compound & symmetry & case & functional & remark & antisite pair formation energy (nearby sites) [eV] \\
\hline
W₂Se₃S & P6̄m2 & sulfur–selenium anti-site defect pair, charge: 0 & r2SCAN+rVV10 & - & -0.13 \\
full-Heusler Co₂TiSn & - & tin–titanium anti-site defect pair, charge: 0 & r2SCAN & - & 2.23 \\
tetragonal iron(II) sulfide & - & iron–sulfur anti-site defect pair, charge: 0 & r2SCAN+rVV10 & ends as another defect, in which an exchanged atom lies far from the site that it was given & 5.50 \\
orthorhombic indium vanadate & - & indium–vanadium anti-site defect pair, charge: 0 & r2SCAN & - & 3.96 \\
PrNiIn₄ & Cmcm & indium–nickel anti-site defect pair, charge: 0 & r2SCAN & - & 1.56 \\
V₂RhC & P6₃/mmc & rhodium–vanadium anti-site defect pair, charge: 0 & r2SCAN & - & 2.07 \\
Sc5Pd4Ag & P4/mmm & Ag and Pd on each other's sites, charge: 0 & r2SCAN & - & 0.11 \\
1T-titanium disulfide & P3̄m1 & sulfur–titanium anti-site defect pair, charge: 0 & r2SCAN+rVV10 & ends as another defect, in which an exchanged atom lies far from the site that it was given & 4.75 \\
LaNi₅Sn & P6₃/mmc & nickel–tin anti-site defect pair, charge: 0 & r2SCAN & - & 1.22 \\
D022 vanadium trialuminide & - & aluminum–vanadium anti-site defect pair, charge: 0 & r2SCAN & - & 3.04 \\
hafnium diphosphide & Pnma & hafnium–phosphorus anti-site defect pair, charge: 0 & r2SCAN & - & 3.45 \\
GaAlSb₂ & R3m & aluminum–gallium anti-site defect pair, charge: 0 & r2SCAN+rVV10 & - & 0.00 \\
C₉H₁₇NO₆ & P2₁ & nitrogen–oxygen anti-site defect pair, charge: 0 & r2SCAN+rVV10 & - & 1.27 \\
vanadium arsenide & Cmcm & arsenic–vanadium anti-site defect pair, charge: 0 & r2SCAN & - & 6.72 \\
BaSn2 & P-3m1 & Ba and Sn on each other's sites, charge: 0 & r2SCAN & ends as another defect, in which an exchanged atom lies far from the site that it was given & 2.88 \\
Hf₃SiO₈ & I4̄2m & hafnium–silicon anti-site defect pair, charge: 0 & r2SCAN & - & 1.77 \\
La₃HfBi₅ & P6₃/mcm & hafnium–lanthanum anti-site defect pair, charge: 0 & r2SCAN+rVV10 & - & 2.68 \\
C40 vanadium disilicide & P6₄22 & silicon–vanadium anti-site defect pair, charge: 0 & r2SCAN & - & 4.19 \\
YCu₂Si₂ & I4/mmm & copper–silicon anti-site defect pair, charge: 0 & r2SCAN & - & 1.55 \\
RhSbS & P2₁3 & rhodium–antimony anti-site defect pair, charge: 0 & r2SCAN & - & 4.90 \\
Ba₂WO₃F₄ & Cc & barium–tungsten anti-site defect pair, charge: 0 & r2SCAN & ends as another defect, in which an exchanged atom lies far from the site that it was given & 4.68 \\
monoclinic BaBiO3 & C2/m & Ba and Bi on each other's sites, charge: 0 & r2SCAN & - & 1.86 \\
LuTa₇O₁₉ & P6̄c2 & lutetium–tantalum anti-site defect pair, charge: 0 & r2SCAN & - & 1.96 \\
WNiP2 & P63/mmc & Ni and W on each other's sites, charge: 0 & r2SCAN & - & 3.57 \\
MgZnSe2 & Pmn21 & Mg and Zn on each other's sites, charge: 0 & r2SCAN+rVV10 & - & 0.02 \\
luzonite-type InGa₃P₄ & P4̄3m & gallium–indium anti-site defect pair, charge: 0 & r2SCAN & - & -0.13 \\
IrSn2 & Fm-3m & Ir and Sn on each other's sites, charge: 0 & r2SCAN & - & 2.79 \\
Sr₆YAl(BO₃)₆ & R3̄ & strontium–yttrium anti-site defect pair, charge: 0 & r2SCAN & - & 0.89 \\
Na₂Ba₂UO₂S₄ & P1̄ & barium–sodium anti-site defect pair, charge: 0 & r2SCAN & - & 0.88 \\
Co₃Al₃Si₄ & Im3̄m & aluminum–silicon anti-site defect pair, charge: 0 & r2SCAN & - & 0.17 \\
InSn2Br5 & I4/mcm & In and Sn on each other's sites, charge: 0 & r2SCAN+rVV10 & - & 0.23 \\
Sr₃InCrO₆ & R3̄c & chromium–indium anti-site defect pair, charge: 0 & r2SCAN+U & - & 1.51 \\